Relaxed structures from a DFT study of the reaction OH* + phenol → OPh* + H2O (surface group's replacement) on hydroxylated bixbyite In2O3(111), with 3.4 bridging OH per nm²

They can include metastable forms and reference structures, such as a clean host or a free molecule. Learned potentials proposed many of the starting structures, and made any amorphous part.

A slab (C6H18In48O79), relaxed in r2SCAN+rVV10 with the first 49 atoms held:
151
Lattice="14.3236 0 0 -7.1618 12.4046 0 0 0 30" pbc="T T F"
H 4.276 0.312 6.001
H 11.913 3.546 6
H 5.291 8.563 6
H 0.086 6.326 6.257
H -1.729 9.163 6.256
H 1.632 9.319 6.257
O 4.125 0.157 6.938
O 12.12 3.493 6.937
O 5.232 8.755 6.94
O -0.043 6.332 7.211
O 1.694 9.202 7.21
O -1.659 9.272 7.21
O 3.449 5.996 7.622
O -3.697 6.417 7.621
O 0.241 12.394 7.621
O 8.838 3.029 7.812
O 5.363 3.233 7.812
O 7.277 6.14 7.812
O 10.528 0.131 7.859
O 2.008 3.218 7.858
O 8.942 9.053 7.859
In -1.904 5.331 8.169
In 3.492 8.091 8.17
In -1.595 11.385 8.169
In 3.666 1.933 8.328
In 7.031 1.986 8.265
In 10.812 2.209 8.328
In 9.084 5.096 8.264
In 5.364 5.319 8.264
In 7 8.26 8.328
In -0.003 8.269 8.389
In 1.7 5.216 8.525
In -3.497 8.32 8.525
In 1.79 11.269 8.525
In 0.347 2.245 8.673
In -5.394 10.978 8.673
In 5.04 11.583 8.672
O 1.87 0.644 8.817
O 12.826 1.298 8.816
O 6.782 10.46 8.818
O -0.257 4.351 9.133
O 3.517 10.007 9.134
O -3.268 10.448 9.133
O 5.279 0.783 9.196
O 11.002 4.181 9.196
O 5.197 7.437 9.195
O -1.653 7.294 9.305
O 1.667 7.327 9.305
O -0.021 10.185 9.306
O 7.32 2.251 10.322
O 5.458 4.936 10.32
O 8.721 5.208 10.328
O 10.555 1.844 10.526
O 3.477 2.34 10.521
O 7.447 8.218 10.522
O 1.931 4.879 10.689
O -3.905 8.282 10.689
O 1.964 11.641 10.696
O 0.293 2.027 10.85
O -5.558 11.136 10.852
O 5.255 11.648 10.852
In 2.053 0.87 11.166
In 5.406 1.289 11.197
In 12.542 1.349 11.158
In 10.506 4.052 11.205
In 5.564 7.072 11.201
In 6.885 10.188 11.164
In -0.003 4.149 11.324
In -3.574 10.328 11.323
In 3.568 10.328 11.325
In 7.162 4.132 11.363
In 3.818 4.217 11.441
In 8.903 6.987 11.45
In 8.763 1.198 11.452
In 1.782 6.924 11.461
In -2.059 7.396 11.46
In 0.275 10.479 11.464
O -0.301 6.256 11.794
O 1.902 9.016 11.79
O -1.603 9.529 11.787
O 5.194 9.044 11.939
O -3.27 12.383 11.949
O -1.931 3.385 11.95
O 6.874 0.066 12.1
O 10.841 5.931 12.131
O 3.769 6.4 12.098
O 5.607 3.035 12.372
O 8.892 3.322 12.374
O 6.989 6.029 12.372
O 12.653 0.946 13.305
O 1.645 0.982 13.312
O 7.177 10.486 13.315
O 3.33 4.05 13.442
O 9.016 7.487 13.443
O 9.134 0.833 13.466
O 0.265 3.962 13.513
O -3.867 10.191 13.513
O 3.6 10.654 13.533
O 1.506 6.949 13.789
O -1.886 7.631 13.82
O 0.384 10.255 13.754
In -0.359 6.06 13.993
In 2.115 9.048 13.999
In -1.731 9.693 13.983
In -1.69 3.062 14.11
In 5.373 9.395 14.102
In -3.685 12.34 14.108
In -0.002 0.001 14.216
In 7.289 0.04 14.261
In 3.531 6.021 14.29
In 10.641 6.354 14.325
In 10.862 0.186 14.423
In 8.967 2.963 14.443
In 5.234 3.151 14.44
In 7.28 6.287 14.442
In 1.894 2.933 14.461
In 8.748 9.292 14.457
O 3.855 8.068 14.687
O -2.026 5.051 14.774
O -1.791 11.64 14.769
O 7.062 2.124 14.893
O 8.956 5.05 14.896
O 5.487 5.206 14.891
O 3.675 1.834 15.046
O 10.888 2.254 15.046
O 6.922 8.295 15.049
O 0.023 1.941 15.405
O -5.504 11.414 15.405
O 5.455 11.488 15.411
O 2.242 4.744 15.738
O -4.233 8.073 15.748
O 1.814 12.019 15.839
O 1.77 9.569 16.246
H 1.687 10.613 16.196
H -0.114 1.942 16.359
H 5.506 11.374 16.366
H -5.434 11.532 16.359
H 8.903 0.19 16.608
H 2.629 4.588 16.606
H 1.667 7.026 16.594
H 9.739 7.803 16.601
C 0.652 8.915 16.674
C 0.73 7.528 16.799
H -0.613 10.655 16.842
C -0.546 9.577 16.941
C -0.395 6.805 17.177
H -0.327 5.726 17.261
C -1.662 8.838 17.328
C -1.596 7.455 17.439
H -2.594 9.354 17.515
H -2.472 6.883 17.716

A slab (C6H18In48O79), relaxed in r2SCAN+rVV10 with the first 49 atoms held:
151
Lattice="14.3236 0 0 -7.1618 12.4046 0 0 0 30" pbc="T T F"
H 4.276 0.312 6.001
H 11.913 3.546 6
H 5.291 8.563 6
H 0.086 6.326 6.257
H -1.729 9.163 6.256
H 1.632 9.319 6.257
O 4.125 0.157 6.938
O 12.12 3.493 6.937
O 5.232 8.755 6.94
O -0.043 6.332 7.211
O 1.694 9.202 7.21
O -1.659 9.272 7.21
O 3.449 5.996 7.622
O -3.697 6.417 7.621
O 0.241 12.394 7.621
O 8.838 3.029 7.812
O 5.363 3.233 7.812
O 7.277 6.14 7.812
O 10.528 0.131 7.859
O 2.008 3.218 7.858
O 8.942 9.053 7.859
In -1.904 5.331 8.169
In 3.492 8.091 8.17
In -1.595 11.385 8.169
In 3.666 1.933 8.328
In 7.031 1.986 8.265
In 10.812 2.209 8.328
In 9.084 5.096 8.264
In 5.364 5.319 8.264
In 7 8.26 8.328
In -0.003 8.269 8.389
In 1.7 5.216 8.525
In -3.497 8.32 8.525
In 1.79 11.269 8.525
In 0.347 2.245 8.673
In -5.394 10.978 8.673
In 5.04 11.583 8.672
O 1.87 0.644 8.817
O 12.826 1.298 8.816
O 6.782 10.46 8.818
O -0.257 4.351 9.133
O 3.517 10.007 9.134
O -3.268 10.448 9.133
O 5.279 0.783 9.196
O 11.002 4.181 9.196
O 5.197 7.437 9.195
O -1.653 7.294 9.305
O 1.667 7.327 9.305
O -0.021 10.185 9.306
O 7.317 2.254 10.323
O 5.457 4.942 10.324
O 8.724 5.213 10.331
O 10.553 1.844 10.526
O 3.478 2.344 10.523
O 7.448 8.218 10.526
O 1.937 4.879 10.687
O -3.906 8.28 10.689
O 1.962 11.641 10.696
O 0.292 2.021 10.848
O -5.56 11.14 10.848
O 5.252 11.648 10.851
In 2.055 0.872 11.168
In 5.406 1.293 11.197
In 12.539 1.346 11.16
In 10.506 4.053 11.205
In 5.563 7.074 11.205
In 6.884 10.189 11.164
In 0.002 4.14 11.314
In -3.579 10.332 11.313
In 3.564 10.327 11.331
In 7.163 4.138 11.365
In 8.76 1.199 11.454
In 3.82 4.22 11.451
In 1.79 6.925 11.458
In 8.904 6.99 11.462
In -2.056 7.395 11.454
In 0.275 10.482 11.464
O -0.29 6.253 11.778
O 1.892 9.014 11.799
O -1.605 9.53 11.77
O -1.931 3.384 11.949
O 5.194 9.047 11.938
O -3.267 12.386 11.947
O 6.87 0.065 12.103
O 10.85 5.931 12.133
O 3.766 6.403 12.108
O 5.607 3.04 12.375
O 8.892 3.323 12.373
O 6.994 6.035 12.378
O 12.655 0.942 13.307
O 1.647 0.979 13.314
O 7.184 10.485 13.312
O 9.126 0.833 13.467
O 0.269 3.946 13.495
O 3.332 4.058 13.453
O 9.031 7.483 13.462
O -3.876 10.197 13.49
O 3.59 10.657 13.531
O 1.495 6.952 13.831
O -1.856 7.629 13.808
O 0.373 10.257 13.764
In -0.353 6.033 13.955
In 2.093 9.048 14.015
In -1.752 9.695 13.952
In -1.687 3.055 14.11
In 5.376 9.404 14.103
In -3.683 12.34 14.108
In -7.16 12.4 14.219
In 7.285 0.031 14.27
In 3.525 6.028 14.315
In -3.667 6.35 14.327
In 10.86 0.187 14.422
In 8.965 2.961 14.442
In 5.236 3.155 14.445
In 1.897 2.929 14.463
In 7.285 6.288 14.453
In 8.762 9.293 14.466
O 3.853 8.081 14.67
O -2.009 5.052 14.776
O -1.794 11.621 14.774
O 7.06 2.118 14.896
O 8.963 5.048 14.891
O 5.488 5.21 14.897
O 3.68 1.832 15.043
O 10.89 2.259 15.037
O 6.934 8.301 15.044
O 0.024 1.938 15.403
O -5.494 11.407 15.405
O 5.461 11.471 15.406
O 2.212 4.746 15.728
O -4.103 8.121 15.7
O 1.88 12.041 15.837
O 1.736 9.59 16.238
H 1.786 10.636 16.184
H -0.114 1.949 16.355
H 5.502 11.307 16.355
H -5.417 11.52 16.358
H 8.938 0.211 16.603
H 2.541 4.62 16.623
H -4.229 7.974 16.641
H 1.845 7.091 16.883
C 2.535 9.09 17.229
C 2.498 7.722 17.478
H 3.37 10.987 17.79
C 3.366 9.919 17.979
C 3.311 7.185 18.463
H 3.289 6.117 18.651
C 4.171 9.366 18.97
C 4.154 8 19.213
H 4.811 10.014 19.558
H 4.788 7.573 19.98

A slab (C6H18In48O79), relaxed in r2SCAN+rVV10 with the first 49 atoms held:
151
Lattice="14.3236 0 0 -7.1618 12.4046 0 0 0 30" pbc="T T F"
H 4.276 0.312 6.001
H 11.913 3.546 6
H 5.291 8.563 6
H 0.086 6.326 6.257
H -1.729 9.163 6.256
H 1.632 9.319 6.257
O 4.125 0.157 6.938
O 12.12 3.493 6.937
O 5.232 8.755 6.94
O -0.043 6.332 7.211
O 1.694 9.202 7.21
O -1.659 9.272 7.21
O 3.449 5.996 7.622
O -3.697 6.417 7.621
O 0.241 12.394 7.621
O 8.838 3.029 7.812
O 5.363 3.233 7.812
O 7.277 6.14 7.812
O 10.528 0.131 7.859
O 2.008 3.218 7.858
O 8.942 9.053 7.859
In -1.904 5.331 8.169
In 3.492 8.091 8.17
In -1.595 11.385 8.169
In 3.666 1.933 8.328
In 7.031 1.986 8.265
In 10.812 2.209 8.328
In 9.084 5.096 8.264
In 5.364 5.319 8.264
In 7 8.26 8.328
In -0.003 8.269 8.389
In 1.7 5.216 8.525
In -3.497 8.32 8.525
In 1.79 11.269 8.525
In 0.347 2.245 8.673
In -5.394 10.978 8.673
In 5.04 11.583 8.672
O 1.87 0.644 8.817
O 12.826 1.298 8.816
O 6.782 10.46 8.818
O -0.257 4.351 9.133
O 3.517 10.007 9.134
O -3.268 10.448 9.133
O 5.279 0.783 9.196
O 11.002 4.181 9.196
O 5.197 7.437 9.195
O -1.653 7.294 9.305
O 1.667 7.327 9.305
O -0.021 10.185 9.306
O 7.315 2.244 10.328
O 5.446 4.945 10.327
O 8.72 5.213 10.328
O 10.55 1.845 10.525
O 3.479 2.341 10.525
O 7.448 8.216 10.524
O 1.942 4.882 10.687
O -3.906 8.278 10.691
O 1.961 11.643 10.692
O 0.287 2.021 10.848
O -5.56 11.136 10.847
O 5.261 11.647 10.849
In 2.057 0.87 11.168
In 5.417 1.279 11.208
In 12.532 1.345 11.167
In 10.502 4.053 11.204
In 5.561 7.07 11.206
In 6.886 10.183 11.171
In 0.001 4.141 11.309
In -3.581 10.331 11.314
In 3.574 10.329 11.311
In 7.157 4.135 11.36
In 8.761 1.196 11.463
In 3.816 4.215 11.462
In 1.785 6.925 11.455
In 8.901 6.989 11.464
In -2.058 7.393 11.455
In 0.267 10.487 11.458
O -0.295 6.254 11.773
O 1.888 9.022 11.773
O -1.604 9.529 11.778
O 5.193 9.034 11.949
O -3.261 12.379 11.946
O -1.935 3.388 11.951
O 6.885 0.05 12.138
O 10.843 5.931 12.136
O 3.762 6.421 12.133
O 5.6 3.04 12.374
O 8.886 3.334 12.37
O 6.994 6.032 12.375
O 1.649 0.97 13.3
O 12.621 0.952 13.318
O 7.174 10.484 13.314
O 9.146 0.867 13.47
O 0.274 3.961 13.479
O 3.323 4.067 13.463
O 9.022 7.486 13.466
O -3.883 10.195 13.492
O 3.603 10.649 13.482
O 1.488 6.977 13.808
O -1.864 7.618 13.812
O 0.371 10.205 13.808
In -0.349 6.031 13.954
In 2.108 9.081 13.955
In -1.769 9.686 13.958
In -1.668 3.052 14.102
In 5.36 9.408 14.118
In -3.678 12.338 14.111
In 14.315 0.001 14.212
In 7.335 0.001 14.335
In 3.496 6.047 14.33
In 10.651 6.347 14.328
In 8.932 2.961 14.435
In 5.226 3.161 14.446
In 7.279 6.287 14.449
In 10.834 0.147 14.464
In 1.89 2.926 14.466
In 8.748 9.298 14.47
O -2.005 5.044 14.788
O 3.784 8.135 14.775
O -1.784 11.611 14.771
O 7.043 2.115 14.889
O 8.957 5.047 14.893
O 5.468 5.23 14.889
O 3.675 1.832 15.035
O 6.912 8.296 15.041
O 10.874 2.298 15.075
O 0.041 1.939 15.352
O -5.504 11.408 15.401
O 5.455 11.466 15.387
O 2.173 4.777 15.702
O -4.113 8.12 15.7
O 1.936 11.906 15.691
H -0.113 1.997 16.307
H -5.46 11.544 16.354
H 5.482 11.466 16.351
H 10.995 1.837 16.545
H 2.389 4.708 16.637
H -4.23 7.983 16.644
H 1.939 12.114 16.63
H -2.104 3.686 17.214
O 11.195 1.241 17.352
C -1.52 2.97 17.785
C 12.34 1.654 17.926
H 0.045 4.358 18.224
C -0.306 3.341 18.355
C 13.094 0.737 18.666
H 5.55 12.135 18.796
C 0.454 2.424 19.075
C -0.022 1.125 19.233
H 1.398 2.718 19.515
H 0.552 0.405 19.805

A slab (C6H18In48O79), relaxed in r2SCAN+rVV10 with the first 49 atoms held:
151
Lattice="14.3236 0 0 -7.1618 12.4046 0 0 0 30" pbc="T T F"
H 4.276 0.312 6.001
H 11.913 3.546 6
H 5.291 8.563 6
H 0.086 6.326 6.257
H -1.729 9.163 6.256
H 1.632 9.319 6.257
O 4.125 0.157 6.938
O 12.12 3.493 6.937
O 5.232 8.755 6.94
O -0.043 6.332 7.211
O 1.694 9.202 7.21
O -1.659 9.272 7.21
O 3.449 5.996 7.622
O -3.696 6.416 7.621
O 0.241 12.394 7.621
O 8.838 3.029 7.812
O 5.363 3.233 7.812
O 7.277 6.14 7.812
O 10.528 0.13 7.859
O 2.008 3.218 7.858
O 8.942 9.052 7.859
In -1.904 5.331 8.169
In 3.492 8.091 8.17
In -1.595 11.385 8.169
In 3.666 1.933 8.328
In 7.031 1.986 8.265
In 10.812 2.209 8.328
In 9.084 5.096 8.264
In 5.364 5.319 8.264
In 7 8.26 8.328
In -0.003 8.269 8.389
In 1.7 5.216 8.525
In -3.497 8.32 8.525
In 1.79 11.269 8.525
In 0.347 2.245 8.673
In -5.394 10.978 8.673
In 5.04 11.583 8.672
O 1.87 0.644 8.817
O 12.826 1.298 8.816
O 6.782 10.46 8.818
O -0.257 4.351 9.133
O 3.517 10.007 9.134
O -3.268 10.448 9.133
O 5.279 0.783 9.196
O 11.002 4.181 9.196
O 5.198 7.437 9.195
O -1.653 7.294 9.305
O 1.667 7.327 9.305
O -0.021 10.185 9.306
O 7.336 2.225 10.334
O 5.463 4.937 10.319
O 8.722 5.181 10.335
O 3.481 2.352 10.513
O 7.45 8.207 10.524
O 10.544 1.831 10.56
O 1.94 4.886 10.686
O -3.914 8.265 10.682
O 1.961 11.649 10.716
O 0.297 2.035 10.841
O -5.563 11.139 10.839
O 5.256 11.651 10.852
In 2.058 0.876 11.143
In 12.551 1.356 11.145
In 5.412 1.29 11.196
In 10.498 4.028 11.208
In 5.575 7.068 11.202
In 6.888 10.183 11.16
In 0.004 4.159 11.314
In -3.586 10.323 11.307
In 3.571 10.328 11.325
In 7.162 4.109 11.361
In 3.822 4.224 11.446
In 1.791 6.931 11.454
In 8.903 6.969 11.455
In -2.066 7.389 11.455
In 0.268 10.487 11.469
In 8.76 1.175 11.552
O -0.296 6.263 11.781
O 1.91 9.021 11.781
O -1.614 9.533 11.756
O -1.922 3.395 11.939
O 5.198 9.043 11.944
O -3.274 12.384 11.92
O 6.879 0.085 12.137
O 10.834 5.908 12.131
O 3.779 6.415 12.104
O 5.593 3.041 12.373
O 8.89 3.263 12.396
O 6.998 6.01 12.371
O 1.648 1.005 13.284
O 12.706 0.967 13.287
O 7.204 10.477 13.292
O 3.326 4.08 13.448
O 0.276 3.984 13.498
O 9.018 7.466 13.455
O -3.897 10.176 13.467
O 3.598 10.668 13.531
O 9.096 0.756 13.657
O 0.35 10.237 13.715
O 1.515 6.966 13.765
O -1.897 7.629 13.773
In -1.769 9.687 13.949
In -0.342 6.088 13.979
In 2.079 9.071 13.984
In -1.658 3.112 14.096
In 5.382 9.406 14.105
In -3.728 12.358 14.071
In -7.12 12.399 14.2
In 7.176 0.051 14.33
In 3.52 6.057 14.296
In 10.651 6.345 14.322
In 10.986 0.212 14.377
In 5.21 3.182 14.444
In 7.282 6.284 14.443
In 8.757 9.283 14.447
In 1.894 2.959 14.467
In 8.953 2.964 14.474
O 3.823 8.122 14.721
O -1.883 11.637 14.698
O -1.986 5.094 14.803
O 7.028 2.163 14.894
O 8.959 5.05 14.903
O 5.471 5.24 14.893
O 3.658 1.851 15.036
O 10.922 2.328 14.981
O 6.929 8.294 15.043
O 5.571 11.426 15.345
O 0.043 1.949 15.394
O -5.466 11.418 15.384
O 2.209 4.796 15.72
O -4.148 8.102 15.734
H -0.076 1.961 16.35
H 5.489 11.402 16.304
H -5.389 11.554 16.334
O 0.764 11.667 16.296
O 10.299 0.019 16.511
H 2.138 12.122 16.495
H 2.518 4.683 16.624
H -4.475 7.856 16.606
C 1.651 9.478 16.628
H 2.668 9.86 16.598
C 0.567 10.384 16.563
H 10.314 0.958 16.744
C 1.432 8.111 16.824
C -0.73 9.861 16.763
H -1.559 10.557 16.78
H 2.288 7.448 16.861
C 0.144 7.603 16.936
C -0.93 8.496 16.928
H -1.944 8.126 17.034
H -0.018 6.54 17.077

A slab (C6H16In48O78), relaxed in r2SCAN+rVV10 with the first 49 atoms held:
148
Lattice="14.3236 0 0 -7.1618 12.4046 0 0 0 30" pbc="T T F"
H 4.276 0.312 6.001
H 11.913 3.546 6
H 5.291 8.563 6
H 0.086 6.326 6.257
H -1.729 9.163 6.256
H 1.632 9.319 6.257
O 4.125 0.157 6.938
O 12.12 3.493 6.937
O 5.232 8.755 6.94
O -0.043 6.332 7.211
O 1.694 9.202 7.21
O -1.659 9.272 7.21
O 3.449 5.996 7.622
O -3.697 6.417 7.621
O 0.241 12.394 7.621
O 8.838 3.029 7.812
O 5.363 3.233 7.812
O 7.277 6.14 7.812
O 10.528 0.131 7.859
O 2.008 3.218 7.858
O 8.942 9.053 7.859
In -1.904 5.331 8.169
In 3.492 8.091 8.17
In -1.595 11.385 8.169
In 3.666 1.933 8.328
In 7.031 1.986 8.265
In 10.812 2.209 8.328
In 9.084 5.096 8.264
In 5.364 5.319 8.264
In 7 8.26 8.328
In -0.003 8.269 8.389
In 1.7 5.216 8.525
In -3.497 8.32 8.525
In 1.79 11.269 8.525
In 0.347 2.245 8.673
In -5.394 10.978 8.673
In 5.04 11.583 8.672
O 1.87 0.644 8.817
O 12.826 1.298 8.816
O 6.782 10.46 8.818
O -0.257 4.351 9.133
O 3.517 10.007 9.134
O -3.268 10.448 9.133
O 5.279 0.783 9.196
O 11.002 4.181 9.196
O 5.197 7.437 9.195
O -1.653 7.294 9.305
O 1.667 7.327 9.305
O -0.021 10.185 9.306
O 7.33 2.217 10.344
O 5.457 4.947 10.323
O 8.721 5.181 10.337
O 3.472 2.351 10.513
O 7.457 8.203 10.522
O 10.541 1.827 10.557
O 1.942 4.893 10.684
O -3.903 8.268 10.689
O 1.952 11.655 10.711
O 0.298 2.028 10.839
O -5.559 11.139 10.837
O 5.264 11.645 10.841
In 2.057 0.873 11.15
In 5.404 1.296 11.194
In 12.548 1.346 11.151
In 10.494 4.023 11.211
In 5.572 7.065 11.206
In 6.89 10.177 11.162
In 0.007 4.149 11.302
In -3.583 10.329 11.304
In 3.577 10.334 11.311
In 7.162 4.108 11.371
In 3.815 4.228 11.451
In 1.785 6.941 11.455
In 8.907 6.968 11.461
In -2.061 7.384 11.455
In 0.263 10.496 11.458
In 8.763 1.18 11.56
O -0.287 6.259 11.772
O 1.872 9.042 11.785
O -1.596 9.535 11.776
O -1.919 3.392 11.921
O 5.199 9.033 11.942
O -3.267 12.385 11.934
O 6.854 0.056 12.142
O 10.841 5.909 12.131
O 3.761 6.436 12.122
O 5.563 3.057 12.353
O 8.889 3.267 12.406
O 6.999 6.01 12.375
O 12.699 0.944 13.283
O 1.648 0.993 13.289
O 7.211 10.471 13.287
O 0.278 3.965 13.477
O 3.306 4.098 13.457
O 9.027 7.458 13.464
O -3.901 10.179 13.454
O 3.617 10.675 13.463
O 9.066 0.747 13.645
O 1.489 7.011 13.803
O -1.87 7.619 13.785
In -1.795 9.675 13.949
O 0.359 10.245 13.887
In -0.335 6.052 13.956
In 2.112 9.124 13.959
In -1.659 3.086 14.074
In 5.374 9.42 14.112
In -3.725 12.347 14.088
In -7.131 12.39 14.2
In 7.144 0.075 14.313
In 3.488 6.085 14.322
In 10.655 6.33 14.328
In 10.952 0.192 14.424
In 5.178 3.214 14.428
In 7.281 6.28 14.449
In 8.752 9.28 14.444
In 1.886 2.946 14.467
In 8.946 2.942 14.504
O 6.981 2.185 14.787
O -1.982 5.076 14.784
O 3.783 8.164 14.767
O -1.884 11.59 14.771
O 10.925 2.317 14.922
O 8.954 5.041 14.912
O 5.447 5.269 14.889
O 3.657 1.847 15.031
O 6.92 8.291 15.029
O 5.574 11.401 15.339
O 0.042 1.944 15.39
O -5.463 11.408 15.383
O 2.163 4.806 15.688
O -4.087 8.137 15.681
O 2.904 11.839 16.213
H -0.097 1.958 16.343
H 5.418 11.348 16.289
H -5.403 11.536 16.336
H 0.506 10.866 16.503
H 2.311 4.797 16.638
H -4.209 8.005 16.626
C 9.059 0.087 16.75
C 0.609 11.901 16.817
H 10.176 1.859 17.246
C 9.2 1.39 17.288
C 6.704 0.158 17.441
H -1.425 12.076 17.474
C 8.126 2.031 17.885
C 6.871 1.425 17.966
H 8.268 3.026 18.293
H 6.039 1.945 18.424

A slab (C6H16In48O78), relaxed in r2SCAN+rVV10 with the first 49 atoms held:
148
Lattice="14.3236 0 0 -7.1618 12.4046 0 0 0 30" pbc="T T F"
H 4.276 0.312 6.001
H 11.913 3.546 6
H 5.291 8.563 6
H 0.086 6.326 6.257
H -1.729 9.163 6.256
H 1.632 9.319 6.257
O 4.125 0.157 6.938
O 12.12 3.493 6.937
O 5.232 8.755 6.94
O -0.043 6.332 7.211
O 1.694 9.202 7.21
O -1.659 9.272 7.21
O 3.449 5.996 7.622
O -3.697 6.417 7.621
O 0.241 12.394 7.621
O 8.838 3.029 7.812
O 5.363 3.233 7.812
O 7.277 6.14 7.812
O 10.528 0.131 7.859
O 2.008 3.218 7.858
O 8.942 9.053 7.859
In -1.904 5.331 8.169
In 3.492 8.091 8.17
In -1.595 11.385 8.169
In 3.666 1.933 8.328
In 7.031 1.986 8.265
In 10.812 2.209 8.328
In 9.084 5.096 8.264
In 5.364 5.319 8.264
In 7 8.26 8.328
In -0.003 8.269 8.389
In 1.7 5.216 8.525
In -3.497 8.32 8.525
In 1.79 11.269 8.525
In 0.347 2.245 8.673
In -5.394 10.978 8.673
In 5.04 11.583 8.672
O 1.87 0.644 8.817
O 12.826 1.298 8.816
O 6.782 10.46 8.818
O -0.257 4.351 9.133
O 3.517 10.007 9.134
O -3.268 10.448 9.133
O 5.279 0.783 9.196
O 11.002 4.181 9.196
O 5.197 7.437 9.195
O -1.653 7.294 9.305
O 1.667 7.327 9.305
O -0.021 10.185 9.306
O 7.318 2.248 10.327
O 5.454 4.944 10.326
O 8.722 5.206 10.332
O 10.549 1.841 10.532
O 3.48 2.346 10.523
O 7.448 8.215 10.525
O 1.941 4.883 10.689
O -3.91 8.275 10.687
O 1.961 11.646 10.697
O 0.294 2.022 10.846
O -5.561 11.141 10.846
O 5.256 11.646 10.849
In 2.059 0.874 11.165
In 5.411 1.291 11.2
In 12.54 1.347 11.157
In 10.502 4.046 11.207
In 5.563 7.071 11.206
In 6.885 10.185 11.165
In 0.004 4.141 11.311
In -3.584 10.332 11.306
In 3.568 10.328 11.324
In 7.163 4.132 11.368
In 8.758 1.198 11.476
In 3.82 4.221 11.459
In 1.791 6.929 11.458
In 8.901 6.985 11.463
In -2.059 7.388 11.451
In 0.273 10.484 11.458
O -0.29 6.252 11.775
O 1.9 9.018 11.793
O -1.611 9.528 11.757
O -1.929 3.387 11.943
O 5.194 9.042 11.946
O -3.263 12.383 11.947
O 6.872 0.063 12.118
O 10.844 5.927 12.134
O 3.767 6.414 12.124
O 5.598 3.044 12.375
O 8.889 3.314 12.383
O 6.996 6.032 12.378
O 12.664 0.943 13.297
O 1.655 0.983 13.308
O 7.192 10.479 13.306
O 9.117 0.831 13.501
O 0.272 3.947 13.49
O 3.328 4.07 13.463
O 9.027 7.48 13.464
O -3.884 10.197 13.481
O 3.593 10.66 13.515
O 0.362 10.235 13.741
O 1.491 6.972 13.815
O -1.86 7.623 13.803
In -1.777 9.687 13.928
In -0.345 6.033 13.954
In 2.096 9.072 14.003
In -1.681 3.059 14.103
In 5.368 9.408 14.108
In -3.677 12.341 14.108
In -7.149 12.401 14.203
In 7.288 0.018 14.296
In 3.509 6.047 14.326
In 10.655 6.344 14.327
In 10.871 0.19 14.422
In 5.232 3.165 14.448
In 1.898 2.933 14.467
In 8.961 2.952 14.462
In 7.284 6.286 14.452
In 8.755 9.292 14.463
O 3.818 8.115 14.731
O -2.001 5.057 14.777
O -1.792 11.599 14.781
O 7.046 2.116 14.882
O 8.961 5.045 14.893
O 5.478 5.227 14.895
O 3.679 1.833 15.04
O 10.903 2.264 15.02
O 6.923 8.3 15.045
O 0.033 1.939 15.397
O -5.485 11.408 15.398
O 5.484 11.47 15.37
O 2.187 4.775 15.71
O -4.102 8.126 15.695
O 1.91 11.957 15.797
H 0.308 9.851 16.065
H 5.49 11.299 16.318
H -0.108 1.944 16.35
H -5.41 11.527 16.351
H 2.419 4.715 16.641
H -4.227 7.984 16.638
C 1.252 9.783 16.593
C 2.107 10.909 16.589
H 0.871 7.81 17.344
C 1.548 8.658 17.367
C 3.213 10.874 17.462
H 3.807 11.779 17.561
C 2.686 8.617 18.154
C 3.499 9.748 18.215
H 2.926 7.736 18.735
H 4.363 9.751 18.871
